Calculated properties

At the DFT (r2SCAN) level, a Zn atom (bonded to 5 O; 2.72 Å from the defect) at interstitial H (charge -1; as H on metal; nearest metals Zn at 1.6 Å, Zn at 1.8 Å, Ga at 2.6 Å, Zn at 2.7 Å and In at 3.2 Å) in glassy InGaZnO$_4$ (remark: such values missed their lab check; a learned potential made the glass; usually not the lowest form at this charge; the sign means little, as η is near 1) shows a ⁶⁷Zn quadrupolar coupling constant C_Q of 18.3 MHz and a quadrupolar asymmetry of 0.93.